{"formula": "Cr₂V₃Se₆", "sg": "R3, No. 146", "xc": "r²SCAN", "largest site-resolved magnetic moment [μ_B]": 3.13, "spontaneous magnetization [T]": 0.49, "min(E_non-FM) − E_FM [meV per magnetic atom]": -46}
{"formula": "S₂O₃Cl₄", "sg": "P1, No. 1", "xc": "rev-vdW-DF2", "formation energy from the elements [eV atom⁻¹]": -0.66}
{"formula": "CsAu", "sg": "Fm3̄m, No. 225", "xc": "HSE", "computed bandgap energy [eV]": 2.36, "observed": "CsAu (CsCl type, Pm-3m): optical gap = 2.6 eV (298 K)"}
{"formula": "TlTaS₃", "sg": "Cmc2₁, No. 36", "case": "spin-paired calculation", "xc": "r²SCAN", "formation energy from the elements [eV atom⁻¹]": -0.92}
{"formula": "LiFeScS3", "sg": "P6322", "case": "transition: Néel", "xc": "r2SCAN+rVV10 fit to orders, Monte Carlo", "antiferromagnetic ordering temperature T_N by total-energy mapping [K]": 205}
{"formula": "Hf₄Ag₃", "sg": "I4/mmm, No. 139", "xc": "r²SCAN", "formation energy from the elements [eV atom⁻¹]": -0.09}
{"formula": "Rb2K2OsO4", "sg": "C2/m", "xc": "r²SCAN", "total magnetic moment per atom [μ_B/atom]": 0.00}
{"formula": "Fe2CoSi2", "sg": "C2/m", "xc": "r²SCAN", "formation energy from the elements [eV atom⁻¹]": -0.29}